DFT (r2SCAN) gives an extra Co atom in amorphous HfAl2O5 (charge +3, mean over cells' lowest sites) (remark: this method missed its lab check; a learned potential made the glass) a d_min(Co–X), X = any neighbouring atom of 1.81 Å. optB88-vdW//rev-vdW-DF2 predicts that decomposition of adsorbed CH₃OH to adsorbed CH₃ and adsorbed OH on Ru(10-15) with 8.9 preadsorbed O atoms per nm² (supercell area of 1.35 nm²) (remark: the same calculation in rev-vdW-DF2 missed its lab check on clean surfaces' barriers; the search may have missed a lower arrangement of the layer) has an activation barrier relative to the adsorbed reactant of 1.73 eV, a transition-state energy relative to the gas-phase reactant of 0.56 eV and a ΔETS relative to the clean surface (gas-phase reference for both) of 0.39 eV. r2SCAN on HSE06 geometries predicts that a vacancy on the oxygen sublattice paired with calcium replacing zirconium in monoclinic zirconium oxide [P2₁/c] (charge +1, spin 1/2, on the O site with 3 Zr at a mean 2.09 Å, about C1 symmetry, nucleus: Zr with 7 O at 2.05 to 2.25 Å, 2.25 Å from the atom with the most spin) (remark: this charge is never the stable one; the isotropic part is numerically unsure by about 3 MHz; the isotropic part lacks core polarization; in a test radical the isotropic part was over 25% off the all-electron value) has an isotropic ⁹¹Zr HFCC of 9.70 MHz. hybrid DFT (HSE06) gives an O vacancy with added N near the interface of amorphous Al2O3 on β-Ga2O3(-201) (0.7 Å into the amorphous Al2O3 from interface 2) (remark: one site in one model; this method missed its lab check) an isotropic hyperfine coupling constant A_iso of the 14N nucleus with the most spin density, charge state +4 of 51.6 MHz. DFT (r2SCAN) predicts that an O atom (bonded to 2 In and 2 Zn; 3.32 Å from the defect) at an O vacancy holding one H (charge +1; as H on metal; the missing O was bonded to 3 In and 1 Zn; nearest metals Zn at 1.9 Å, In at 2.1 Å, In at 2.2 Å, In at 2.8 Å and Zn at 3.0 Å) in amorphous In-Ga-Zn oxide (In:Ga:Zn = 5:1:3) (remark: not checked against measurements; a learned potential made the glass; without the cell's charged background, about 0.2 eV higher per unit of positive charge; with the core hole its sign may differ) has an initial-state chemical shift of the O 1s binding energy from its mean in the defect-free film of 0.24 eV and an initial-state O 1s core-level shift (CLS) from the same atom's binding energy in the pristine structure of 0.11 eV. hybrid DFT (HSE06) predicts that Al on Si's site next to interstitial Li in α-quartz SiO2 [P3221] (in its lowest form at each charge) (remark: not checked against measurements) has a (+/0) CTL above the VBM of 0.28 eV, a pressure coefficient of the (+1/0) transition level relative to the valence band maximum of 9 meV/GPa and a pressure dependence of the (+1/0) level depth below EC, d(EC − ET)/dP of 96 meV/GPa. DFT (r2SCAN) gives an O atom (bonded to 1 In and 2 Zn; to 2 In and 2 Zn without the defect; 2.75 Å from the defect) at an O vacancy (charge +2; the missing O was bonded to 1 In, 1 Ga and 1 Zn; nearest metals Ga at 1.9 Å, Zn at 2.1 Å, In at 3.0 Å, In at 3.1 Å and In at 3.4 Å) in amorphous oxide with a metal composition of In:Ga:Zn = 1:2:1 (remark: such values missed their lab check; a learned potential made the glass; the structure isn't a minimum in HSE06; includes a lasting rearrangement of the glass) a nuclear quadrupole coupling constant C_Q of ¹⁷O of 5.03 MHz and an electric-field-gradient (EFG) asymmetry η of 0.14. hybrid DFT (HSE06) predicts that niobium replacing silicon in zinc-blende Si₀.₅Ge₀.₅ (an ordered alloy, charge -1, spin 1, about Td symmetry, nucleus: Si with 4 Ge at 2.40 Å, 6.79 Å from the atom with the most spin, mean of 12 alike, the higher in isotropic coupling's size of 2 such) (remark: the isotropic part lacks core polarization) has a weakest principal silicon-29 hyperfine coupling of 0.55 MHz, an intermediate-magnitude principal value of the ²⁹Si hyperfine tensor of 0.58 MHz and a silicon-29 hyperfine interaction along the principal axis of strongest coupling of 0.68 MHz. DFT (r2SCAN) gives an O atom (bonded to 1 In and 2 Ga; to 3 Ga without the defect; 3.89 Å from the defect) at an O vacancy (charge 0; the missing O was bonded to 2 In and 1 Ga; nearest metals Ga at 1.6 Å, In at 1.7 Å, In at 2.7 Å, In at 2.9 Å and Ga at 3.4 Å) in amorphous In-Ga oxide (In:Ga = 1:2) (remark: not checked against measurements; a learned potential made the glass; with the core hole its sign may differ) an initial-state chemical shift of the O 1s binding energy from its mean in the defect-free film of -0.19 eV and an initial-state O 1s core-level shift (CLS) from the same atom's binding energy in the pristine structure of -0.09 eV. LAK on r2SCAN geometries predicts that a Ga atom (bonded to 5 O at 1.84 to 2.07 Å) in amorphous Ga-Zn oxide (Ga:Zn = 2:1) (defect-free, quenched sample 8) (remark: such values missed their lab check; a learned potential made the glass) has a ⁷¹Ga C_Q of -8.1 MHz. PBEsol ΔSCF on r2SCAN+rVV10 geometries predicts that a C atom (bonded to H and 2 C, and to La of the surface) of intact adsorbed hexafluoroacetylacetone (enol) on La₂O₃(0001) (hexagonal phase, clean surface) (surface coverage 0.83 nm⁻²) (remark: not checked against measurements; a little less sure, as it converged slowly) has a C 1s core-electron binding energy shift (ΔCEBE) relative to C bonded to H and 2 C in the free Hhfac molecule of -2.81 eV. hybrid DFT (HSE06) gives magnesium replacing germanium in hexagonal germanium oxide (charge -1, spin 1/2, about C2 symmetry, nucleus: Mg with 4 O at 1.87 to 1.97 Å, part of the defect, 1.96 Å from the atom with the most spin) a magnesium-25 quadrupole coupling constant eQV_zz/h of 14.8 MHz, an EFG asymmetry (Vxx − Vyy)/Vzz of 0.85, an atomic spin population (Voronoi partitioning) of -0.009 electrons, a PAW-sphere s spin population of the atom of -0.002 electrons, a PAW-sphere p spin population of the atom of -0.003 electrons and a Nd↑ − Nd↓ in the atom's PAW sphere of -0.001 electrons. hybrid DFT (HSE06) gives a carbon interstitial defect paired with a substitutional platinum dopant in c-silicon (spin magnetic moments of 1 and 0 μB in charge states +1 and 0, respectively, metastable in charge state +1) (remark: the same atoms are lower as another defect; the spin is unsure; such barriers missed their lab check, and real ones can be far lower) a non-radiative electron-capture barrier by Marcus theory, starting from charge state +1 of 1.96 eV and a hole capture barrier from Marcus theory (initial charge state 0) of 0.00 eV. DD-PBE0 on HSE06 geometries gives S on O's site next to Ta on Hf's site in monoclinic HfO2 [P21/c] (charge 0, spin 1/2, on the O site with 3 Hf at a mean 2.08 Å, about C1 symmetry, nucleus: Hf with 6 O at 2.04 to 2.34 Å and 1 S at 2.38 Å, 4.43 Å from the atom with the most spin) an atomic spin population (Voronoi partitioning) of 0.010 electrons. HSE06 on r2SCAN geometries gives an In atom (bonded to 6 O; 3.31 Å from the defect) at interstitial H (charge +1; as a hydroxyl; nearest metals Ga at 2.5 Å, In at 2.6 Å, In at 2.8 Å, In at 3.1 Å and In at 3.3 Å) in amorphous In-Ga-Zn oxide (In:Ga:Zn = 3:2:1) (remark: such values missed their lab check, which had only other elements; a learned potential made the glass; the sign means little, as η is near 1) a ¹¹⁵In NQCC (C_Q) of 240 MHz. rev-vdW-DF2 gives an ordered monolayer of the alcohol C4H10O (R-OH → RO* + H*, R = butyl, H* on a surface anion) on pristine (10-10) face of GaN (4.06 molecules/nm², 2 per cell) (remark: this kind of calculation missed its lab check) a coating thickness t (highest atom of the surface before coating to highest atom of the monolayer, H ignored) of 4.7 Å. rev-vdW-DF2 with HSE06 band edges predicts that interstitial K in Al7BN8 [Cm] (an ordered alloy, with the pure elements as reservoirs) (remark: a lower state may be missing; not checked against measurements) has a formation energy (EF = Eg/2) of 5.55 eV and a stable charge state q at midgap EF of 1 e. PBE0-D3(BJ)/SMD//B3LYP-D4 predicts that HF₂⁻-mediated Ge–O bond scission in the GeO₂ model cluster Ge(OH)F₂-OGe(OH)₃ in water (3 additional explicit water molecules, 1 M etchant, associative mechanism) (remark: this method missed its lab check; no saddle was found, so a constrained structure stands in for it) has a ΔG_TS1 relative to the sum of the isolated reactants (Ge–O bond making, T = 25 °C) of 6.1 kJ/mol. HSE06 on r2SCAN+rVV10 geometries gives γ-InSe:Si (R3m) with 6.25% of In replaced by Si (1.1 × 10^21 cm^-3) (bulk van der Waals crystal, ordered neutral dopants on the site next to 3 Se and 1 In in the layer's upper half along z, lattice fixed at undoped-host r2SCAN+rVV10 values, 3m site, without spin-orbit coupling) (remark: not checked against measurements; another form is close in energy, and other methods may prefer it; one dopant per cell can't show mixed charge states) a free-electron-to-donor ratio n/ND of 1. DFT (r2SCAN) gives an In atom (neighbours O at 2.12, 2.17, 2.19, 2.20, 2.22 and 2.36 Å; nearest metal Zn at 3.02 Å) in a-InZnO (In:Zn = 1:1) (defect-free, melt-quenched sample 6) (remark: not checked against measurements; a learned potential made the glass) an initial-state chemical shift of the In 1s binding energy from its mean in the defect-free film of -0.06 eV. LAK on r2SCAN geometries predicts that Al-doped α-Ga₂O₃ (space group R-3c), 1.56% Al on the Ga sublattice, 6.5×10²⁰ cm⁻³ (periodic neutral impurities, r2SCAN lattice of the undoped host, spin-orbit coupling neglected) (remark: not checked against measurements) has a ratio of free-carrier concentration in the host bands to dopant concentration of 0.00. RPBE//rev-vdW-DF2 gives the reaction Si2H6* → 2 SiH3* on Co/Si-terminated CoSi(100) precovered with 2.6 acac per nm² (1.56 nm² cell, acac: acetylacetonate) (remark: not checked against measurements; the surface itself rearranges; the layer rearranges into a higher form than its reference, and a lower one may exist; it may split as it lands) a reaction energy with each species adsorbed separately of 0.10 eV. PW6B95-D3(BJ)//ωB97X-D3(BJ) (ωB97X-V for some structures) predicts that the product complex of the gas-phase ligand exchange Mo(N(CH3)2)4 + AlCl3 → Mo(N(CH3)2)3Cl + Al(N(CH3)2)Cl2 (singlet) (remark: not checked against measurements; spin-contaminated) has a H_rel (298 K, separated reactants as zero) of -183.8 kJ/mol. rev-vdW-DF2 gives the band of the antisymmetric deformation of CH3 bonded to Si (mixed with the antisymmetric deformation of CH3 bonded to N; umbrella of CH3 bonded to N; 7 modes per cell) at the reacting site after the step SiMe3(NMe2) → SiMe3* + NMe2* on half a monolayer of O in threefold-hollow sites on Mo(110), 2×1 (1.1 nm² surface cell) (remark: such values missed their lab check in r2SCAN+rVV10; the product may have lower forms) an intensity-weighted centroid of the harmonic frequencies of 1404 cm^-1. PBEsol on r2SCAN geometries gives W migration by the vacancy mechanism in ZrSi2 [Cmcm] (on Zr's site, paired with a vacancy of Zr, axes c < a < b) (remark: not checked against measurements; an upper bound; activation energies built on it missed their lab check) a diffusion barrier along [100] of 5.01 eV, an upper bound on the migration barrier within the (010) plane of 5.28 eV and an energy of the highest solute–vacancy exchange transition state above the lowest-energy solute–vacancy pair of 4.62 eV. LDA on r2SCAN+rVV10 geometries gives (001)-oriented monoclinic P21/c Hf₀.₅Zr₀.₅O₂ between two O-ended RuO₂(100) electrodes, short-circuited (8 cation planes thick, ordered alloy, clamped to the polar phase's lattice, twofold axis a along the polar phase's long axis, rutile RuO2 strained to fit the film, abrupt single-domain model) (remark: the same calculation in HSE06 missed its lab check) an average electron Schottky barrier of the top and bottom interfaces of 2.30 eV and a (Φp,top + Φp,bottom)/2 of 1.44 eV. harmonic transition-state theory on RPBE//rev-vdW-DF2 gives the reaction Al(CH3)2Cl* → Al(CH3)Cl* + CH3* on Al-terminated RuAl(100) precovered with 3.1 (Cp) per nm² (supercell area of 1.61 nm²) (remark: the saddle has no imaginary mode on a rigid slab; any barrier to entering the layer is left out; may be too fast, as any rise to the separated fragments isn't counted) a log10(sr) at 300 °C, with sr the reactive sticking coefficient without blocking by the layer of -19.9. DFT (PBEsol) gives interstitial potassium (Kᵢ) diffusion in 3C-silicon carbide (path: the lowest for long-range travel, charge +1) (remark: a change of spin could lower the barrier; not checked against measurements) a migration barrier of 1.39 eV, a migration volume (positive if pressure raises the barrier) of 3.1 Å³, a lowest slope of migration energy vs. tensile biaxial strain in the (001) plane among hop orientations of -67 meV/%, a strain derivative of the migration barrier for biaxial strain in the (001) plane (tensile positive), maximum over orientations of -34 meV/%, a lower limit over orientations of the slope of hopping barrier versus tensile strain, uniaxial loading along [110] of -97 meV/% and a largest (most positive) strain coefficient of the migration energy among orientations, under uniaxial tension along [110] of 61 meV/%. RPBE//rev-vdW-DF2 gives the reaction Ti(Cp)* + H* → Ti* + CpH* on Si/Ti-terminated Ti5Si3(0001) (remark: the program warned about an electronic state; the path's real top is probably higher; only an estimate, as no saddle converged) a reaction barrier referenced to the separately adsorbed reactants of 3.47 eV. harmonic transition-state theory on r2SCAN+rVV10//rev-vdW-DF2 predicts that SiH₃CH₃* splitting into CH₃* and SiH₃* on the (112) facet of tetragonal MoSi₂, Si-terminated, with 9.7 CO per nm² preadsorbed (supercell area of 1.24 nm²) (remark: the same calculation in rev-vdW-DF2 missed its lab check on clean surfaces' barriers; the layer has a lower arrangement that the search missed; the barrier may be too high, as the path starts above the reactants' lowest state; the surface itself rearranges; counts from the reactant's rearranged layer; the top may be too high, as its layer is in a higher form than the reactant's; may include a further rebuilding of the surface; only an estimate, as no saddle converged) has a log10(sr) at 300 °C, with sr the reactive sticking coefficient without blocking by the layer of -26.0. TASK predicts that a V_N–H pair near the SiO₂/GaN heterointerface on the polar faces (1.3 Å into the GaN from its (0001) gallium-face interface with SiO₂ (interface 1)) (remark: one site in one model; the passivant doesn't stay bonded at the defect; includes a wider rearrangement of the stack; its depth differs with its charge; the same calculation in HSE06 missed its lab check) has a +4/+2 trap level above the GaN valence band edge of 0.78 eV. RPBE//r2SCAN+rVV10 gives the ligand transfer F* + BCl3 → Cl* + BFCl2, which hands Cl to a top Al atom (originally bonded to 5 F) on a-AlF₃ (1.39 nm² supercell) (remark: r2SCAN+rVV10 missed its lab check on barriers; one site of one small amorphous model; the barrier may be largely the molecule's release from another site) a reaction barrier with respect to the adsorbed reactant of 0.45 eV, a ΔETS (relative to the separated reactants) of 0.55 eV, a reverse barrier height referenced to the adsorbed products of 0.69 eV and an overall energy barrier, desorption included (largest energy rise from any state to any later state) of 0.55 eV.